{"compound": "non-crystalline InGaZnO4", "system": "H atom (neighbours In at 1.90 Å (which has 5 O), Zn at 1.96 Å (3 O), In at 1.98 Å (4 O); nearest O at 2.60 and 2.65 Å) at an O vacancy holding two H (charge 0; as two H on metals; the missing O was bonded to 3 In and 1 Zn; nearest metals In at 1.8 Å, Zn at 2.0 Å, In at 2.2 Å, In at 2.6 Å and Ga at 3.5 Å)", "method": "DFT (r2SCAN)", "remark": "such values missed their lab check, which had only other elements; a learned potential made the glass; includes a lasting rearrangement of the glass", "quadrupolar coupling C_Q(²H) [MHz]": 0.053, "EFG asymmetry parameter η": 0.47}
{"compound": "Ru adatom on Ru(0001) at a B step with a triangular microfacet and In at every third edge site", "method": "transition-state theory on PBEsol", "remark": "the same calculation in r2SCAN+rVV10 missed its lab check on barriers; the adatom is metastable, as it's lower once it enters or rearranges the surface; functionals disagree on its spin; the added element's arrangement is assumed", "rate constant k(25 °C) per path for descent of the step by hopping [s⁻¹]": 0.0012, "rate constant k(100 °C) per path for descent of the step by hopping [s⁻¹]": 1.5, "rate constant k(250 °C) per path for descent of the step by hopping [s⁻¹]": 4900, "rate constant k(400 °C) per path for descent of the step by hopping [s⁻¹]": 440000}
{"compound": "otherwise clean Si(001)-2×1 with one P atom in the nearest like top site not bonded to the site", "system": "reaction GeH3* → GeH2* + H* (decomposition of an adsorbed fragment; the group's H moves to a surface Si atom that is three or more bonds from its site, and its Ge atom bonds to a surface P atom that is two bonds from its site) at the two atoms of one dimer (Si-GeH3 and Si-H), surface cell area 2.36 nm²", "method": "r²SCAN+rVV10", "remark": "not checked against measurements; a bare dimer is flat rather than buckled in some state", "energy change of the reaction [eV]": -0.21, "best-site reaction energy to the product, among the sites sampled [eV]": -1.04}
{"compound": "the gas-phase reaction [AlH2Cl]2 → 2 AlH2Cl", "method": "r²SCAN-D4//PBE0-D3(BJ)", "remark": "not checked against measurements", "dissociation enthalpy ΔH at 298 K [kJ/mol]": 134.5}
{"compound": "the gas-phase dissociation SiH3(iPr-amd)⁻ → SiH3⁻ + iPr-amd", "system": "iPr-amd: N,N'-diisopropylacetamidinato", "method": "ωB97M-V//ωB97X-D3(BJ)", "remark": "not checked against measurements; the ion is at best metastable; a dipole-bound anion wouldn't show in this basis", "E_diss at 0 K [eV]": 1.74}
{"compound": "Ta substituting for Al at the Σ3 (112)[1-10] symmetric tilt grain boundary in CsCl-type NiAl", "system": "1.24 solute atoms per nm²", "method": "LAK + Landauer transport", "remark": "the same calculation in r2SCAN missed its lab check on pure metals' clean boundaries; may not be converged", "solute contribution to the specific grain boundary resistance [fΩ m²]": 0.176, "resistance-area product [fΩ m²]": 0.482, "mean electron reflectivity [%]": 33.5, "Landauer conductance per unit cross-sectional area [×10¹⁵ S/m²]": 0.6949}
{"compound": "polar orthorhombic Hf0.5Zr0.5O2(111) thin film (space group Pca2_1) with silver (111) top and bottom electrodes shorted together", "system": "6-cation-layer film, cation-ordered, fcc Ag electrodes strained to the film's lattice, monodomain, sharp interfaces, polarization referenced to the cubic fluorite phase", "method": "LDA on r²SCAN+rVV10 geometries", "remark": "the same calculation in r2SCAN+rVV10 missed its lab check; the electrode is strained by up to 6.6%; an electrode reconstructed; includes any change in the interface's bonding", "electron barrier with polarization pointing away from the electrode minus that with it pointing toward the electrode [eV]": 0.65}
{"compound": "dissociative electron attachment to gas-phase MoHF3 yielding H⁻ and MoF3", "method": "PBE0-D3(BJ)//ωB97X-D3(BJ)", "remark": "not checked against measurements", "reaction threshold energy from thermochemistry at 0 K [eV]": 1.78}
{"compound": "aluminium antimonide", "system": "ruthenium interstitial", "method": "DD-RSH-CAM", "remark": "a lower state may be missing; a charge may not be stable; this method missed its lab check", "lowest charge state that is stable [e]": -2}
{"compound": "hafnium(IV) silicate", "space_group": "I4_1/amd, #141", "system": "hafnium-site vacancy, spin-polarized, total moment 1 μB at charge state -1 and 0 μB at charge state -2", "method": "DD-r²SCAN", "remark": "one charge is never the lowest (negative U)", "total mass-weighted distortion ΔQ (-1/-2) [amu^½ Å]": 2.73, "largest atomic displacement between the -1 and -2 charge states [Å]": 0.17}
{"compound": "SiMe3(NEt2) adsorbed on bare Cu(111)", "system": "1.14 intact molecules per nm²", "method": "r²SCAN+rVV10", "shortest bond from adsorbate H to surface Cu [Å]": 2.02, "largest Δr(C–H) upon adsorption [Å]": 0.042, "largest Δr(Si–N) upon adsorption [Å]": 0.017, "largest Δr(C–N) upon adsorption [Å]": -0.017}
{"compound": "interstitial carbon beneath the stepped Ir(211) surface", "system": "most stable subsurface site within 2.15 Å of the surface, 1.4 C per nm²", "method": "rev-vdW-DF2", "ν_min(C) (lowest of 3 modes, fixed host) [cm-1]": 321, "C local vibrational mode (LVM) frequency, middle of three, host frozen [cm-1]": 418, "wavenumber ν̃ of the highest of three localised carbon vibrations in a static lattice [cm-1]": 908}
{"compound": "aminated monoclinic HfO2 (001), bearing 3.8 bridging NH2 per nm² and 3.8 bridging OH per nm²", "system": "etch step *Hf + *OH + HBr(g) → *Hf-Br + H2O(g) (HBr turning OH into H2O), surface unit cell of 1.06 nm²", "method": "transition-state theory on RPBE//r²SCAN+rVV10", "remark": "not checked against measurements; a lower path may exist; the products lie above the transition state; the surface is metastable, as it has a lower form", "log10 of the reaction rate per free site (s⁻¹) from the gas at 1 Torr and 25 °C": -3.6, "log10 of the reaction rate per free site (s⁻¹) from the gas at 1 Torr and 250 °C": -1.0, "log10 of the reaction rate per free site (s⁻¹) from the gas at 1 Torr and 600 °C": 0.4}
{"compound": "iPrOH adsorbed on α-cristobalite SiO2(101) with 4.9 Si-CH3 per nm²", "system": "0.61 intact molecules per nm²", "method": "r²SCAN+rVV10", "adsorbate net charge from Bader analysis [e]": -0.01, "VL shift upon adsorption [eV]": -0.02}
{"compound": "pristine Mo(110)", "system": "bis(diethylamino)silane adsorbed on a full inhibitor layer of butanethiol (bound by BuSH → C4H9S* + ½ H2; 5.9 per nm²), less one molecule per cell,, 1.54 nm² surface unit cell", "method": "transition-state theory on optB88-vdW//r²SCAN+rVV10", "remark": "not checked against measurements; with estimated vibrations", "log10(k_des/s⁻¹) for molecular desorption at 150 °C": 11.0, "log10(k_des/s⁻¹) for molecular desorption at 250 °C": 12.6}
{"compound": "dissociative electron attachment to gas-phase PO2I yielding O⁻ and POI", "method": "r²SCAN-D4//ωB97X-D3(BJ)", "remark": "not checked against measurements", "reaction threshold energy from thermochemistry at 0 K [eV]": 3.65}
{"compound": "amorphous Si3N4 with 4.3 NH2 and 4.3 NH per nm²", "system": "H2 adsorbed on a full inhibitor layer of trichloro(propyl)silane (bound by Si(nPr)Cl3 + H* → SiC3H7Cl2* + HCl; 2.6 per nm²), 1.16 nm² cell", "method": "r²SCAN+rVV10", "remark": "one patch of a glass that a learned potential made; the slab has a lower form", "change in the surface-normal dipole moment per cell on adsorption, positive if its positive end is on the vacuum side [e Å]": 0.00, "zero-point energy correction to the adsorption energy [eV]": 0.05, "harmonic adsorption entropy at 250 °C and 1 bar [J/(mol K)]": -70}
{"compound": "a-InZnO (In:Zn = 5:1)", "system": "O atom (bonded to 3 In and 1 Zn; 2.97 Å from the defect) at an O vacancy (charge 0; the missing O was bonded to 4 In; nearest metals In at 2.0 Å, In at 2.1 Å, In at 2.3 Å, In at 2.4 Å and In at 3.5 Å)", "method": "DFT (r2SCAN)", "remark": "not checked against measurements; a learned potential made the glass; it may ionize in a larger cell; with the core hole its sign may differ", "initial-state ΔBE(O 1s) vs. the O mean in the defect-free film [eV]": 0.16, "initial-state O 1s core-level binding energy shift relative to the same atom in the defect-free structure [eV]": -0.14}
{"compound": "free pair of neutral iodine and mercury atoms", "system": "lowest state found, V(r)/(Z_1Z_2e²/4πε_0r)", "method": "scalar-relativistic r²SCAN", "remark": "not checked against measurements", "screening function χ at an internuclear separation of 2.6 Å": -3.08e-05}
{"compound": "MgO in the rock-salt structure with Be occupying 4 of the 16 Mg sites in the cell", "system": "single quasirandom cell, (001) film, biaxial strain ε∥ = +2%, SG P1", "method": "DD-PBE0 on r²SCAN+rVV10 geometries", "remark": "not checked against measurements", "calculated energy band gap [eV]": 7.71}
{"compound": "tetragonal (P42/nmc) ZrO2", "system": "clamped to the polar phase's (111) plane at -1% biaxial strain, in its own lowest orientation", "method": "DFT (r2SCAN)", "remark": "the same calculation in r2SCAN+rVV10 missed its lab check", "film energy relative to the polar orthorhombic phase (Pca2_1) film [meV per formula unit]": 26.2}
{"compound": "4H-carborundum", "space_group": "P6_3mc, #186", "system": "titanium-on-silicon substitution next to a silicon-site vacancy, 4H polytype, charge -3, spin 1/2, on the hexagonal site of Si and the quasi-cubic site of Si, about C1 symmetry, nucleus: Si with 4 C at 1.83 to 1.90 Å, 1.83 Å from the atom with the most spin", "method": "hybrid DFT (HSE06)", "spin-up minus spin-down electron count in the atom's Voronoi cell [electrons]": 0.008, "s-projected spin magnetization within the atom's PAW sphere [electrons]": -0.003, "site-projected net spin of p character (PAW sphere) [electrons]": -0.008, "Nd↑ − Nd↓ in the atom's PAW sphere [electrons]": 0.010}
{"compound": "OH-terminated amorphous Ta2O5 (4.7 OH nm⁻²)", "system": "reaction O-H* + HfCpCl3 → O-HfCl3* + CpH (HfCpCl3 = trichloro(cyclopentadienyl)hafnium), 1.27 nm² surface unit cell", "method": "r²SCAN+rVV10", "remark": "one patch of a glass that a learned potential made; other bonds change too; the slab has a lower form", "Hf–O bond length of the newly formed bond in the product [Å]": 1.94}
{"compound": "the gas-phase reaction MgCl(NH2) → MgCl + NH2", "method": "ωB97M(2)//PBE0-D3(BJ)", "remark": "not checked against measurements", "bond dissociation enthalpy at 298 K [kJ/mol]": 339.2}
{"compound": "intermetallic LiHg3", "space_group": "P6_3/mmc, #194", "system": "r²SCAN geometry", "method": "DFT (PBEsol)", "average carrier speed at the Fermi level [×10⁵ m/s]": 11.2}
{"compound": "rutile TiO2 with 1 Al for Ti and 1 Cl for O in 8 formula units", "system": "lowest arrangement found, stress-free, space group Cm, the ideal rutile cell's axes a ≤ b, single domain at 0 K and fixed strain", "method": "DFT (LDA)", "remark": "the same calculation in r2SCAN+rVV10 missed its lab check; the cell is polar, so this may be a frozen ferroelectric's response; undoped rutile TiO2 comes out much too soft", "minimum eigenvalue of the total (electronic + ionic) dielectric tensor": 41.2, "intermediate principal static dielectric constant": 97.8, "maximum static dielectric eigenvalue ε_max": 98.3}
{"compound": "diamond cubic Si", "space_group": "Fd-3m", "system": "As on Si's site next to a vacancy of Si, charge 0, spin 1/2, about Cs symmetry, nucleus: Si with 3 Si at 2.36 to 2.49 Å, 3.66 Å from the atom with the most spin, mean of 2 alike", "method": "PBEsol on HSE06 geometries", "remark": "the isotropic part lacks core polarization", "isotropic hyperfine constant a(²⁹Si) [MHz]": -32.4, "²⁹Si dipolar hyperfine coupling T (A∥ = a_iso + 2T) [MHz]": -2.08}
{"compound": "the gas-phase ion-pair formation e⁻ + InF2(NH2) → InF2⁻ + NH2⁺ + e⁻", "method": "PBE0-D3(BJ)//ωB97X-D3(BJ)", "remark": "not checked against measurements", "reaction threshold energy from thermochemistry at 0 K [eV]": 10.78}
{"compound": "amorphous In2O3", "system": "In atom (bonded to 5 O; 3.85 Å from the defect) at an O vacancy (charge 0; the missing O was bonded to 3 In; nearest metals In at 1.5 Å, In at 2.0 Å, In at 2.3 Å, In at 3.4 Å and In at 3.6 Å)", "method": "LAK on r²SCAN geometries", "remark": "such values missed their lab check, which had only other elements; a learned potential made the glass; it may ionize in a larger cell", "¹¹⁵In NMR quadrupolar coupling parameter C_Q [MHz]": -265}
{"compound": "pristine W(110)", "system": "reaction HfCp(NMe2)3 → C11H22HfN3* + H* (by C-H scission; HfCp(NMe2)3 = (cyclopentadienyl)tris(dimethylamido)hafnium) at a full inhibitor layer of pyridine (bound by pyridine → C5H4N* + ½ H2; 4.7 per nm²), 1.48 nm² surface unit cell, gas-phase pressure of 10 Pa", "method": "transition-state theory on r²SCAN+rVV10", "remark": "not checked against measurements; a product has no bond to the surface, and might desorb; with estimated vibrations", "log10(k_rev/s⁻¹) at 250 °C": -1.9}
{"compound": "Au", "space_group": "Fm-3m", "system": "Mn on Au's site", "method": "RPBE", "remark": "the same calculation in PBEsol missed its lab check", "diagonal component of the isotropic elastic dipole tensor, P11 = P22 = P33 (positive for lattice expansion) [eV]": -1.7}
{"compound": "V3CAs", "space_group": "Cmcm, #63", "system": "DFT-r2SCAN optimised structure, a0 < c0 < b0", "method": "LAK", "ballistic-limit conductance per cross-sectional area, current crossing the (111) plane [×10¹⁵ S/m²]": 0.640}